Relaxed structures from a DFT study of Al(CH3)2Cl adsorbed on Al/Co-terminated CoAl(110) precovered with 6.6 CO per nm²

They can include metastable forms and reference structures, such as a clean host or a free molecule. Learned potentials proposed many of the starting structures, and made any amorphous part.

A slab (Al33C8ClCo32H6O6), relaxed in rev-vdW-DF2 with the first 32 atoms held:
86
Lattice="9.8332 0 0 -3.2777 9.2708 0 0 0 25" pbc="T T F"
Al 0 0 6
Co 2.458 0 6
Al 4.917 0 6
Co 7.375 0 6
Co -0.819 2.318 6
Al 1.639 2.318 6
Co 4.097 2.318 6
Al 6.555 2.318 6
Al -1.639 4.635 6
Co 0.819 4.635 6
Al 3.278 4.635 6
Co 5.736 4.635 6
Co -2.458 6.953 6
Al 0 6.953 6
Co 2.458 6.953 6
Al 4.917 6.953 6
Co 0.819 1.159 8.007
Al 3.278 1.159 8.007
Co 5.736 1.159 8.007
Al 8.194 1.159 8.007
Al 0 3.477 8.007
Co 2.458 3.477 8.007
Al 4.917 3.477 8.007
Co 7.375 3.477 8.007
Co -0.819 5.794 8.007
Al 1.639 5.794 8.007
Co 4.097 5.794 8.007
Al 6.555 5.794 8.007
Al -1.639 8.112 8.007
Co 0.819 8.112 8.007
Al 3.278 8.112 8.007
Co 5.736 8.112 8.007
Co 2.472 0.002 10.012
Al 4.932 0.021 10.016
Co 7.403 0 10.03
Co -0.792 2.302 10.01
Al 1.644 2.319 10.007
Co 4.1 2.337 10.036
Al 6.554 2.312 10.018
Co 0.801 4.627 10.033
Al 3.265 4.64 10.008
Co 5.702 4.649 10.009
Al 8.183 4.626 10.001
Co 7.364 6.942 10.017
Al -0.007 6.952 9.995
Co 2.444 6.961 10.011
Al 4.909 6.953 9.996
Al -3.267 9.268 9.997
Co 7.358 3.468 11.934
Co 0.85 1.143 12.044
Al 3.302 1.175 12.025
Co 5.726 1.199 12.033
Al 1.599 5.8 12.01
Co 4.049 5.826 12.048
Al 6.53 5.753 12.044
Al -1.64 8.099 11.983
Co 0.808 8.121 12.041
Al 3.266 8.134 11.995
Co 5.743 8.102 12.035
Al 8.214 1.192 12.079
Al -0.056 3.456 12.096
Co 2.436 3.491 12.063
Al 4.94 3.51 12.123
Co -0.844 5.79 12.061
C 1.155 0.93 13.753
C 2.388 3.526 13.807
C -1.03 5.851 13.789
C 3.752 6.064 13.757
C 5.824 8.034 13.779
C 0.804 8.178 13.784
Cl 6.432 0.833 14.245
Al 7.22 3.087 14.388
O 1.405 0.759 14.873
O -1.168 5.922 14.94
O 3.506 6.26 14.874
O 5.888 7.976 14.935
O 0.779 8.199 14.941
O 2.353 3.555 14.965
H -0.027 3.239 15.09
H 4.729 3.764 15.088
C 5.761 3.929 15.414
C -0.98 2.868 15.484
H 5.915 5.014 15.522
H 9.003 1.817 15.775
H -1.177 3.445 16.404
H 5.846 3.488 16.424

A slab (Al33C8ClCo32H6O6), relaxed in rev-vdW-DF2 with the first 32 atoms held:
86
Lattice="9.8332 0 0 -3.2777 9.2708 0 0 0 25" pbc="T T F"
Al 0 0 6
Co 2.458 0 6
Al 4.917 0 6
Co 7.375 0 6
Co -0.819 2.318 6
Al 1.639 2.318 6
Co 4.097 2.318 6
Al 6.555 2.318 6
Al -1.639 4.635 6
Co 0.819 4.635 6
Al 3.278 4.635 6
Co 5.736 4.635 6
Co -2.458 6.953 6
Al 0 6.953 6
Co 2.458 6.953 6
Al 4.917 6.953 6
Co 0.819 1.159 8.007
Al 3.278 1.159 8.007
Co 5.736 1.159 8.007
Al 8.194 1.159 8.007
Al 0 3.477 8.007
Co 2.458 3.477 8.007
Al 4.917 3.477 8.007
Co 7.375 3.477 8.007
Co -0.819 5.794 8.007
Al 1.639 5.794 8.007
Co 4.097 5.794 8.007
Al 6.555 5.794 8.007
Al -1.639 8.112 8.007
Co 0.819 8.112 8.007
Al 3.278 8.112 8.007
Co 5.736 8.112 8.007
Al 0.008 0.007 10.002
Co 2.467 0.01 10.022
Al 4.938 0.011 10.014
Co -0.816 2.326 10.027
Al 1.644 2.332 9.994
Co 4.114 2.309 9.993
Al 6.554 2.297 10.021
Al 3.268 4.628 9.996
Co 5.726 4.624 10.025
Al 8.185 4.637 10.002
Co 0.793 4.654 10.004
Al 4.911 6.942 10.005
Al -0.009 6.956 9.991
Co 2.45 6.953 10.035
Co 7.368 6.955 10.013
Co 4.12 9.252 10.037
Co 2.448 3.486 11.915
Co 5.741 1.15 12.034
Al 3.29 1.199 12.023
Al 8.223 1.17 12.026
Al 0.001 3.501 12.04
Al 4.899 3.451 12.046
Al 1.62 5.78 12.034
Al 6.541 5.79 12.005
Al -1.654 8.129 11.995
Co 0.798 8.126 12.048
Co 0.845 1.203 12.072
Co 7.358 3.48 12.055
Co -0.833 5.815 12.061
Co 4.062 5.758 12.079
Al 3.284 8.089 12.052
Co 5.752 8.099 12.053
C 0.69 8.385 13.708
C 0.962 1.389 13.793
C 7.2 3.527 13.787
C 3.893 5.582 13.798
C -0.828 5.861 13.807
C 5.885 7.995 13.787
Cl 6.558 0.569 14.336
O 7.09 3.599 14.941
O 5.995 7.912 14.94
O 0.593 8.59 14.89
O 1.01 1.487 14.951
O 3.786 5.505 14.954
O -0.81 5.901 14.967
H 3.784 2.525 15.201
Al 5.001 0.428 16.053
C 4.093 2.141 16.188
H 4.752 2.9 16.637
H 3.185 2.076 16.806
H 2.868 7.577 16.918
C 2.461 8.489 17.382
H 3.278 8.966 17.945
H 1.694 8.183 18.11

A slab (Al33C8ClCo32H6O6), relaxed in rev-vdW-DF2 with the first 32 atoms held:
86
Lattice="9.8332 0 0 -3.2777 9.2708 0 0 0 25" pbc="T T F"
Al 0 0 6
Co 2.458 0 6
Al 4.917 0 6
Co 7.375 0 6
Co -0.819 2.318 6
Al 1.639 2.318 6
Co 4.097 2.318 6
Al 6.555 2.318 6
Al -1.639 4.635 6
Co 0.819 4.635 6
Al 3.278 4.635 6
Co 5.736 4.635 6
Co -2.458 6.953 6
Al 0 6.953 6
Co 2.458 6.953 6
Al 4.917 6.953 6
Co 0.819 1.159 8.007
Al 3.278 1.159 8.007
Co 5.736 1.159 8.007
Al 8.194 1.159 8.007
Al 0 3.477 8.007
Co 2.458 3.477 8.007
Al 4.917 3.477 8.007
Co 7.375 3.477 8.007
Co -0.819 5.794 8.007
Al 1.639 5.794 8.007
Co 4.097 5.794 8.007
Al 6.555 5.794 8.007
Al -1.639 8.112 8.007
Co 0.819 8.112 8.007
Al 3.278 8.112 8.007
Co 5.736 8.112 8.007
Co 2.467 0.019 10.05
Al 4.925 0.004 9.998
Co -0.818 2.316 10.026
Al 1.643 2.333 9.994
Co 4.089 2.309 10.015
Al 6.552 2.306 9.989
Al 3.267 4.628 9.993
Co 5.732 4.63 10.024
Al 8.184 4.636 10.01
Co 0.789 4.658 10.001
Al 4.92 6.944 10.01
Co -2.456 6.954 10.029
Al -0.002 6.966 10.013
Co 2.46 6.951 10.027
Co 4.126 9.248 9.997
Al -3.269 9.266 10.001
Co 5.755 1.151 11.902
Co 2.434 3.493 11.916
Al 8.181 1.137 12.015
Al -0.009 3.51 12.016
Al 4.907 3.467 12.026
Al 1.621 5.787 12.03
Al 6.543 5.779 12.028
Al -1.62 8.127 12.034
Al 3.301 8.119 12.022
Co 0.821 1.199 12.059
Co 7.347 3.432 12.071
Co -0.845 5.809 12.082
Co 4.067 5.762 12.068
Co 0.857 8.144 12.074
Co 5.763 8.103 12.077
Al 3.297 1.177 12.168
C 0.793 1.502 13.715
C 7.267 3.174 13.787
C 3.936 5.628 13.796
C -0.895 5.832 13.825
C 5.818 8.092 13.821
C 1.148 8.175 13.787
Cl 3.813 2.112 14.63
O 0.752 1.686 14.899
O 7.244 3.022 14.939
O 1.339 8.148 14.933
O 3.873 5.576 14.954
O -0.937 5.854 14.985
O 5.872 8.09 14.981
H 1.514 4.494 16.067
Al 2.17 2.013 16.245
H -0.966 8.728 16.502
C 1.751 3.799 16.888
C 2.311 0.318 17.189
H 2.587 4.242 17.45
H 0.877 3.772 17.559
H 3.238 0.26 17.779
H 1.467 0.186 17.884

A slab (Al33C8ClCo32H6O6), relaxed in rev-vdW-DF2 with the first 32 atoms held:
86
Lattice="9.8332 0 0 -3.2777 9.2708 0 0 0 25" pbc="T T F"
Al 0 0 6
Co 2.458 0 6
Al 4.917 0 6
Co 7.375 0 6
Co -0.819 2.318 6
Al 1.639 2.318 6
Co 4.097 2.318 6
Al 6.555 2.318 6
Al -1.639 4.635 6
Co 0.819 4.635 6
Al 3.278 4.635 6
Co 5.736 4.635 6
Co -2.458 6.953 6
Al 0 6.953 6
Co 2.458 6.953 6
Al 4.917 6.953 6
Co 0.819 1.159 8.007
Al 3.278 1.159 8.007
Co 5.736 1.159 8.007
Al 8.194 1.159 8.007
Al 0 3.477 8.007
Co 2.458 3.477 8.007
Al 4.917 3.477 8.007
Co 7.375 3.477 8.007
Co -0.819 5.794 8.007
Al 1.639 5.794 8.007
Co 4.097 5.794 8.007
Al 6.555 5.794 8.007
Al -1.639 8.112 8.007
Co 0.819 8.112 8.007
Al 3.278 8.112 8.007
Co 5.736 8.112 8.007
Al 4.918 0.011 9.988
Co 7.377 0.019 10.017
Co -0.79 2.294 9.992
Al 1.652 2.302 9.992
Co 4.106 2.333 10.016
Al 6.563 2.339 9.984
Co 0.828 4.615 10.017
Al 3.276 4.643 9.992
Al -1.629 4.651 10.03
Co 5.723 4.674 10.034
Al -0.025 6.924 10.04
Co 2.436 6.963 10.008
Al 4.906 6.961 10.01
Co -0.813 9.248 10.017
Al -3.27 9.254 10.001
Co 7.351 6.926 10.07
Co 7.407 3.499 11.913
Co 0.859 1.108 12.039
Al 3.296 1.17 11.983
Co 5.765 1.219 12.044
Al 8.212 1.203 12.035
Al 0.013 3.421 12.005
Co 2.472 3.468 12.042
Al 4.942 3.522 12.028
Al 1.595 5.796 11.996
Co 4.029 5.828 12.032
Al -1.63 8.054 12.035
Al 3.264 8.148 11.986
Co 0.834 8.156 12.039
Co 5.712 8.126 12.057
Co -0.82 5.722 12.213
Al 6.504 5.778 12.329
C 5.797 1.562 13.75
C 3.664 6.034 13.727
C 1.107 0.883 13.753
C 2.517 3.415 13.786
C 5.479 8.314 13.779
C 0.938 8.369 13.761
Al 8.064 4.133 14.113
C -0.321 5.821 14.292
H 0.771 5.896 14.4
H -0.762 6.76 14.639
O 3.381 6.195 14.843
O 1.312 0.694 14.881
O 5.768 1.77 14.893
O 2.546 3.381 14.945
Cl 6.428 5.416 14.921
O 1 8.509 14.912
O 5.303 8.462 14.916
H -0.503 5.13 15.153
H 8.378 1.809 15.304
C 8.675 2.85 15.486
H -0.066 2.868 15.62
H 8.219 3.151 16.445

A slab (Al33C8ClCo32H6O6), relaxed in rev-vdW-DF2 with the first 32 atoms held:
86
Lattice="9.8332 0 0 -3.2777 9.2708 0 0 0 25" pbc="T T F"
Al 0 0 6
Co 2.458 0 6
Al 4.917 0 6
Co 7.375 0 6
Co -0.819 2.318 6
Al 1.639 2.318 6
Co 4.097 2.318 6
Al 6.555 2.318 6
Al -1.639 4.635 6
Co 0.819 4.635 6
Al 3.278 4.635 6
Co 5.736 4.635 6
Co -2.458 6.953 6
Al 0 6.953 6
Co 2.458 6.953 6
Al 4.917 6.953 6
Co 0.819 1.159 8.007
Al 3.278 1.159 8.007
Co 5.736 1.159 8.007
Al 8.194 1.159 8.007
Al 0 3.477 8.007
Co 2.458 3.477 8.007
Al 4.917 3.477 8.007
Co 7.375 3.477 8.007
Co -0.819 5.794 8.007
Al 1.639 5.794 8.007
Co 4.097 5.794 8.007
Al 6.555 5.794 8.007
Al -1.639 8.112 8.007
Co 0.819 8.112 8.007
Al 3.278 8.112 8.007
Co 5.736 8.112 8.007
Al 0.013 0.002 10.013
Al 4.929 0.009 9.994
Al 1.64 2.327 9.998
Co 4.091 2.307 10.015
Al 6.551 2.305 9.993
Co 9.011 2.318 10.026
Al 3.268 4.628 9.988
Co 5.732 4.63 10.024
Al 8.184 4.636 10.01
Co 0.788 4.655 9.997
Al 4.92 6.944 10.01
Co -2.458 6.955 10.03
Al -0.007 6.96 10.001
Co 2.456 6.954 10.026
Co 4.128 9.25 10
Co 2.473 0.015 10.051
Co 5.759 1.142 11.914
Co 2.444 3.492 11.902
Al 8.193 1.14 12.028
Al -0.002 3.502 12.021
Al 4.911 3.464 12.025
Al 1.623 5.775 12.015
Al 6.545 5.777 12.029
Al -1.631 8.135 12.036
Al 3.312 8.114 12.015
Co 0.836 1.205 12.074
Co 7.354 3.436 12.069
Co -0.837 5.816 12.077
Co 4.064 5.753 12.071
Co 0.857 8.127 12.059
Co 5.758 8.094 12.082
Al 3.288 1.183 12.174
C 1.162 8.202 13.713
C 0.758 1.497 13.785
C 7.269 3.259 13.795
C 3.848 5.589 13.787
C -0.863 5.861 13.822
C 5.787 8.06 13.825
Cl 3.975 1.974 14.634
O 0.661 1.674 14.929
O 3.714 5.515 14.939
O 1.356 8.225 14.897
O 7.239 3.173 14.952
O -0.881 5.908 14.981
O 5.812 8.034 14.985
Al 4.397 0.384 16.25
H 6.956 0.632 16.165
H -1.33 8.884 16.414
C 6.192 0.621 16.959
C -0.548 9.178 17.13
H 6.293 1.565 17.514
H 3.169 9.072 17.65
H 2.329 0.747 17.718
H -0.397 8.333 17.821

A slab (Al33C8ClCo32H6O6), relaxed in rev-vdW-DF2 with the first 32 atoms held:
86
Lattice="9.8332 0 0 -3.2777 9.2708 0 0 0 25" pbc="T T F"
Al 0 0 6
Co 2.458 0 6
Al 4.917 0 6
Co 7.375 0 6
Co -0.819 2.318 6
Al 1.639 2.318 6
Co 4.097 2.318 6
Al 6.555 2.318 6
Al -1.639 4.635 6
Co 0.819 4.635 6
Al 3.278 4.635 6
Co 5.736 4.635 6
Co -2.458 6.953 6
Al 0 6.953 6
Co 2.458 6.953 6
Al 4.917 6.953 6
Co 0.819 1.159 8.007
Al 3.278 1.159 8.007
Co 5.736 1.159 8.007
Al 8.194 1.159 8.007
Al 0 3.477 8.007
Co 2.458 3.477 8.007
Al 4.917 3.477 8.007
Co 7.375 3.477 8.007
Co -0.819 5.794 8.007
Al 1.639 5.794 8.007
Co 4.097 5.794 8.007
Al 6.555 5.794 8.007
Al -1.639 8.112 8.007
Co 0.819 8.112 8.007
Al 3.278 8.112 8.007
Co 5.736 8.112 8.007
Al 4.931 0.003 9.989
Al 1.638 2.317 9.957
Co 4.082 2.321 9.991
Al 6.548 2.312 9.989
Co 8.997 2.329 10.002
Co 0.797 4.644 10.002
Al 3.271 4.629 9.996
Co 5.725 4.632 10.042
Al 8.172 4.653 10.014
Co 2.468 6.941 10.011
Al 4.932 6.946 10.018
Al -0.006 6.964 10.027
Al -3.261 9.264 10.021
Co 4.129 9.26 9.994
Co -2.446 6.974 10.079
Co -0.81 9.253 10.065
Co 5.763 1.161 11.903
Al 8.23 1.162 12.02
Co 0.892 1.289 11.96
Co 2.357 3.376 11.976
Al 4.867 3.44 12.041
Al -0.08 3.52 12.001
Al 1.632 5.769 12.003
Al 3.309 8.11 11.981
Al 3.348 1.137 12.054
Co 7.316 3.438 12.076
Co 4.061 5.736 12.073
Co -0.828 5.819 12.087
Al 6.546 5.805 12.073
Co 0.889 8.129 12.058
Co 5.74 8.129 12.093
Al -1.624 8.188 12.429
C 1.532 2.377 13.314
C 1.364 8.139 13.734
C 7.182 3.174 13.79
C 3.887 5.515 13.792
C -0.631 5.601 13.808
C 5.406 8.276 13.799
O 1.465 2.421 14.558
O 1.696 8.1 14.847
O 7.114 3.025 14.94
O -0.492 5.423 14.945
O 3.787 5.377 14.94
O 5.135 8.36 14.923
Cl -1.528 8.504 14.869
H 4.402 1.627 15.226
Al 1.959 1.282 15.985
C 3.868 1.643 16.193
H 4.021 2.645 16.625
H 4.375 0.916 16.845
H 9.373 1.154 16.817
C 0.518 1.337 17.288
H 0.471 2.322 17.78
H 0.649 0.582 18.078

A slab (Al33C8ClCo32H6O6), relaxed in rev-vdW-DF2 with the first 32 atoms held:
86
Lattice="9.8332 0 0 -3.2777 9.2708 0 0 0 27.5" pbc="T T F"
Al 0 0 6
Co 2.458 0 6
Al 4.917 0 6
Co 7.375 0 6
Co -0.819 2.318 6
Al 1.639 2.318 6
Co 4.097 2.318 6
Al 6.555 2.318 6
Al -1.639 4.635 6
Co 0.819 4.635 6
Al 3.278 4.635 6
Co 5.736 4.635 6
Co -2.458 6.953 6
Al 0 6.953 6
Co 2.458 6.953 6
Al 4.917 6.953 6
Co 0.819 1.159 8.007
Al 3.278 1.159 8.007
Co 5.736 1.159 8.007
Al 8.194 1.159 8.007
Al 0 3.477 8.007
Co 2.458 3.477 8.007
Al 4.917 3.477 8.007
Co 7.375 3.477 8.007
Co -0.819 5.794 8.007
Al 1.639 5.794 8.007
Co 4.097 5.794 8.007
Al 6.555 5.794 8.007
Al -1.639 8.112 8.007
Co 0.819 8.112 8.007
Al 3.278 8.112 8.007
Co 5.736 8.112 8.007
Al 4.908 0 10.015
Co 7.347 0.02 10.008
Co -0.819 2.317 10.032
Al 1.642 2.309 10.015
Co 4.098 2.318 10.03
Al 6.553 2.327 10.016
Al -1.626 4.642 9.997
Co 0.848 4.615 10.009
Al 3.287 4.636 10.015
Co 5.744 4.647 10.031
Al -0.002 6.939 9.996
Co -2.459 6.953 9.979
Co 2.458 6.953 10.032
Al 4.918 6.967 9.997
Co -0.827 9.26 10.03
Al 6.543 9.265 9.997
Co -0.807 5.787 11.919
Co 5.725 8.12 11.919
Al 3.266 1.141 12.03
Al 8.174 1.158 12.04
Al 0.021 3.477 12.039
Al 4.93 3.495 12.034
Al 1.646 5.775 12.04
Al 6.577 5.827 12.045
Al -1.662 8.08 12.038
Al 3.273 8.132 12.04
Co 0.786 1.114 12.077
Co 5.719 1.173 12.085
Co 2.476 3.463 12.085
Co 7.411 3.522 12.076
Co 4.126 5.84 12.075
Co 0.79 8.065 12.075
C 0.628 0.888 13.793
C 5.681 1.209 13.83
C 2.513 3.43 13.83
C 7.588 3.742 13.793
C 4.25 6.072 13.795
C 0.646 7.84 13.793
O 0.54 0.767 14.945
O 7.693 3.861 14.943
O 4.307 6.202 14.946
O 0.573 7.72 14.946
O 5.647 1.236 14.988
O 2.541 3.403 14.988
H 6.444 7.428 16.351
H -1.617 7.211 16.497
C 7.252 7.072 17.008
H 7.1 5.987 17.14
Al -2.632 7.993 18.733
H -0.165 8.125 19.453
Cl 5.265 8.368 19.531
H 2.321 0.435 19.578
C -1.098 8.626 19.749
H -1.237 8.494 20.832

A slab (Al32C6Co32O6), relaxed in rev-vdW-DF2 with the first 32 atoms held:
76
Lattice="9.8332 0 0 -3.2777 9.2708 0 0 0 25" pbc="T T F"
Al 0 0 6
Co 2.458 0 6
Al 4.917 0 6
Co 7.375 0 6
Co -0.819 2.318 6
Al 1.639 2.318 6
Co 4.097 2.318 6
Al 6.555 2.318 6
Al -1.639 4.635 6
Co 0.819 4.635 6
Al 3.278 4.635 6
Co 5.736 4.635 6
Co -2.458 6.953 6
Al 0 6.953 6
Co 2.458 6.953 6
Al 4.917 6.953 6
Co 0.819 1.159 8.007
Al 3.278 1.159 8.007
Co 5.736 1.159 8.007
Al 8.194 1.159 8.007
Al 0 3.477 8.007
Co 2.458 3.477 8.007
Al 4.917 3.477 8.007
Co 7.375 3.477 8.007
Co -0.819 5.794 8.007
Al 1.639 5.794 8.007
Co 4.097 5.794 8.007
Al 6.555 5.794 8.007
Al -1.639 8.112 8.007
Co 0.819 8.112 8.007
Al 3.278 8.112 8.007
Co 5.736 8.112 8.007
Al 0.015 0.004 10.012
Al 1.634 2.323 9.975
Co 4.086 2.317 9.987
Al 6.548 2.307 9.991
Co 8.997 2.326 10.013
Co 0.792 4.646 10.016
Al 3.261 4.626 10.012
Co 5.718 4.628 10.033
Al 8.173 4.641 10.011
Co 2.464 6.945 10.037
Al 4.922 6.948 10.024
Co -2.456 6.959 10.034
Al 0.003 6.957 10.016
Co -0.796 9.269 10.016
Al 1.662 9.268 9.998
Co 4.133 9.254 10.011
Co 5.765 1.157 11.912
Al 3.348 1.136 12.035
Al 8.23 1.153 12.041
Co 0.899 1.271 11.984
Co 2.363 3.372 11.994
Al 4.858 3.446 12.039
Al -0.077 3.513 12.028
Al 1.627 5.763 12.044
Al 6.536 5.788 12.038
Al 3.31 8.115 12.046
Al -1.619 8.154 12.04
Co 7.313 3.427 12.073
Co -0.843 5.807 12.078
Co 4.067 5.756 12.087
Co 0.865 8.129 12.083
Co 5.779 8.134 12.099
C 1.586 2.308 13.409
C 7.107 3.158 13.78
C 3.972 5.619 13.82
C -0.897 5.79 13.823
C 5.911 8.24 13.833
C 1.021 8.292 13.809
O 1.593 2.34 14.598
O 6.985 3.003 14.924
O 3.924 5.549 14.976
O -0.941 5.775 14.98
O 5.992 8.291 14.988
O 1.114 8.378 14.961
